DFT results

crystal & symmetry & system & functional & remark & result \\
\hline
(110)-oriented Si with an otherwise H-saturated surface & - & reaction SnCl3* + H* → SnCl2* + HCl(g) (elimination from an adsorbed fragment; the group's Cl leaves with the other site's H, and its Sn atom bonds to that site) at two bonded surface atoms (Ge-SnCl3 and Ge-H), computational cell spanning 1.25 nm^2 & HSE06-D3(BJ)//r²SCAN+rVV10 with a ωB97M-V cluster correction & not checked against measurements & reaction energy (to the separated products) 2.29 eV; reaction energy (to the adsorbed products, before desorption) 2.15 eV; desorption energy of the gaseous product 0.14 eV \\
quartz-type GeO2 & - & P_Ge-Al_Ge associate, charge 0, C1 symmetry, local vibrational mode: the 12th highest of 12, in a phonon gap & r2SCAN & may lie within the host's longitudinal optical band & share of the mode's kinetic energy (on an O 1.74 Å from the defect's Al) 0.13; share of the mode's kinetic energy (on an O 1.50 Å from the defect's P) 0.13; share of the mode's kinetic energy (on the defect's Al) 0.11; share of the mode's kinetic energy (on an O 1.73 Å from the defect's Al, the higher in share of 2 such) 0.09; share of the mode's kinetic energy (on an O 1.56 Å from the defect's P) 0.07; share of the mode's kinetic energy (on an O 1.73 Å from the defect's Al, the lower in share of 2 such) 0.04 \\
TaSi2 & P6222 & Cr migration by the vacancy mechanism, on Ta's site, paired with a vacancy of Ta, rich limits set by the pure elements or spontaneous vacancies, ignoring other compounds & r2SCAN & this method missed its lab check; an upper bound; a lower path may be missing; diffusion in real samples may be far faster & activation energy of diffusion with equilibrium vacancies (Ta-rich) 8.84 eV; activation energy of diffusion with equilibrium vacancies (Si-rich) 7.47 eV \\
bare tetragonal SrTiO3(001), TiO2-ended & - & ordered monolayer of the sulfonic acid C12H26O3S (R-SO3H → RSO3* + H*, R = dodecyl, H* on a surface anion) & r²SCAN+rVV10 on rev-vdW-DF2 geometries & not checked against measurements; a small difference, which magnifies errors & reaction energy per added molecule (on going from 2.20 to 3.30 per nm², negative if favourable) -4.3 eV; reaction energy per added molecule (on going from 3.30 to 4.95 per nm², negative if favourable) -1.8 eV \\
4H-SiC & P63mc & Al on Si's site next to Al on Si's site, 4H polytype, charge 0, spin 1, on the quasi-cubic site of Si and the quasi-cubic site of Si, about Cs symmetry, nucleus: Al with 4 C at 1.96 to 2.00 Å, part of the defect, 1.99 Å from the atom with the most spin, mean of 2 alike & r²SCAN on HSE06 geometries & the ground state is unsure; probably depends on the cell's size; the isotropic part lacks core polarization & isotropic ²⁷Al hyperfine coupling a -12.8 MHz; axial ²⁷Al hyperfine coupling b (A∥ = a + 2b) 2.39 MHz \\
diamond cubic Si & - & Co_i defect, charge 0, spin 1/2, about D3d symmetry, nucleus: Co with 6 Si at 2.33 Å, part of the defect and with the most spin & HSE06 & transition-metal guests' couplings missed their lab check; not HSE06's ground state; the orbital term is left out, and may be large & principal ⁵⁹Co hyperfine value (smallest in size) -26.0 MHz; principal ⁵⁹Co hyperfine value (middle in size) -26.0 MHz; principal ⁵⁹Co hyperfine value (largest in size) 368 MHz; core-polarization part of the isotropic ⁵⁹Co hyperfine coupling -281 MHz \\
(111) surface of germanium with every outermost atom terminated by a single hydrogen atom & - & etch step (*Ge)SiHF2 → *GeH + SiF2(g) (SiF2 leaving), lateral cell size: 1.25 nm² & r²SCAN+rVV10 & - & Ge-H distance at the transition state (a bond that the reaction forms) 1.89 Å; Si-H distance at the transition state (a bond that the reaction breaks) 1.71 Å; Si-Ge distance at the transition state (a bond that the reaction breaks) 2.44 Å; lower bound on the transition state's imaginary frequency 416 cm-1 \\
amorphous In-Ga-Zn oxide (In:Ga:Zn = 2:1:1) & - & O atom (of a hydroxyl; neighbours In at 2.20 Å (which has 5 O), Zn at 2.27 Å (4 O), In at 2.49 Å (6 O); H at 0.977 Å; 0.98 Å from the defect) at interstitial H (charge +1; as a hydroxyl; nearest metals Zn at 2.6 Å, In at 2.6 Å, In at 2.6 Å, Zn at 3.0 Å and Ga at 3.0 Å), 1 eV broadening, energy scale calibrated to ZnO's measured peak & r²SCAN with half a core hole & such values missed their lab check; a learned potential made the glass & onset of the O K-edge absorption (where the cross-section reaches 0.25 Mb) 532.63 eV; centroid of the O K-edge absorption (over 528 to 548 eV) 539.36 eV; peak energy of the O K-edge absorption (the only peak) 538.1 eV \\
Ta2N & P-31m & Y_Ta defect & r2SCAN & - & Bader charge of Y 1.48 e; magnetic moment of Y 0 μB; relaxation volume 6.7 Å³; shortest Y-N distance 2.26 Å \\
fluorinated (-111) surface of monoclinic HfO2 with 18.3 F atoms per nm² & - & top Hf atom (originally bonded to 6 F; already out on the surface, 6.3 Å from its lattice site) carrying 3 H (the surface has 3 F fewer), restructured surface, 1.31 nm² supercell & r²SCAN+rVV10 & includes a rearrangement of the surface; the surface has many rebuilt forms, and lower ones may exist; the surface is metastable, as it has a lower form & Bader charge of the Hf atom 2.68 e; total Bader charge of the ligands -1.77 e; outward displacement of the Hf atom -2.88 Å; length of the Hf atom's shortest bond to the surface 2.00 Å; number of the Hf atom's remaining bonds to the surface 4 \\
OsAl & Pm-3m & free-standing 0.64 nm thick (110) film, 3 atomic layers, 300 K, current along [1-10] & r2SCAN & not checked against measurements & ballistic conductance per width (Fermi level shifted by -0.2 eV) 7.85 G₀/nm; ballistic conductance per width (Fermi level shifted by -0.1 eV) 7.59 G₀/nm; ballistic conductance per width (Fermi level shifted by +0.1 eV) 8.83 G₀/nm; ballistic conductance per width (Fermi level shifted by +0.2 eV) 7.84 G₀/nm \\
clean (0001) face of Al2O3 in the alpha phase & - & C atom (bonded to O and Co; C-O 1.14 Å, C-Co 1.78 Å; one of 3 alike) of intact adsorbed dicobalt hexacarbonyl tert-butylacetylene, coverage = 0.73/nm2 & HSE06 ΔSCF on r²SCAN+rVV10 geometries & its lab check passed, but had no case like this; a bond of the surface opens; less sure, as electrons probably drifted into a level that the hole pulls down & core-level C 1s binding energy (from the vacuum level of the adsorbate-free surface, calibrated to one measured line) 293.54 eV \\